Simulation summary

We ran r²SCAN on a neutral Lu antisite on the La site (site 2 of 2) in La2YLuO6 (lanthanum yttrium lutetium oxide) [No. 146] (relative to the pure elements, supercell of 30 atoms) and found that its formation energy is -0.4 eV.

When Bi on the Mo site in Mo2GaC MAX phase [No. 194] (on 1 of 16 sublattice sites) is calculated with r2SCAN-L (remark: doubtful: it includes the strain energy of another functional's geometry), the substitution energy is 4.2 eV.

When a (100) slab of AgNbSe3 (silver niobium selenide) [No. 63] (slab thickness = 3.5 Å) is calculated with HSE, the ionization energy is 6.3 eV.

We ran HSE03 on a (11-20) slab of Mg2HgZn2Se5 (magnesium mercury zinc selenide) [No. 160] (slab thickness = 6.2 Å) and found that its calculated smallest direct gap is 2.437 eV.

When a neutral missing Rh atom in Ta-Nb-Rh compound Ta2Nb5Rh [No. 139] (32 atoms/cell) is calculated with HSE, the density of states within about 0.4 eV of the Fermi level is 0.727 states/eV per atom.

When a (100) slab of HgTlCl (mercury thallium chloride) [No. 129] (slab thickness = 6.5 Å) is calculated with HSE12, the calculated smallest direct gap is 3.097 eV.

When a neutral Pb-on-Sn antisite in CaPbSn2O6 [Amm2] (30-atom cell, from the pure elements) is calculated with r²SCAN, the formation energy is 2.7 eV.

When a (11-20) slab of BaSrCuGe (barium strontium copper germanide) [No. 160] (slab thickness = 10.8 Å) is calculated with optB88-vdW, the calculated band gap is 0.0 eV.